Calculated properties

Task: estimate the SCAN result for MgBeSi2P4 (space group I-4).
Answer: m_h* (harmonic average over directions) 0.405 mₑ

Q: What does HSE06 give for Mg2ZnCdTe4 (space group I-4)?
A: The m_h* (harmonic average over directions) is 0.332 mₑ and the energy of mixing ΔE_mix (reference states: MgZnTe2 and MgCdTe2, both in space group I-42d) is 2.242 meV per atom.